Calculated properties

| Crystal | Case | Method | Isotropic hyperfine parameter A_iso of ¹⁴N [MHz] | ¹⁴N anisotropic hyperfine constant b (A∥ = a + 2b) [MHz] | C_Q(¹⁴N) [MHz] | net spin within the atom's Voronoi cell [electrons] |
|---|---|---|---|---|---|---|
| aluminium nitride | titanium substituting for aluminum neighboring hafnium substituting for aluminum, charge +1, spin 1/2, about Cs symmetry, nucleus: N with 3 Al at 1.88 to 1.93 Å, 1 Ti at 2.04 Å and 1 Hf at 2.90 Å, 2.04 Å from the atom with the most spin | DD-PBE0 on HSE06 geometries | -2.42 | 1.90 | -0.69 | 0.040 |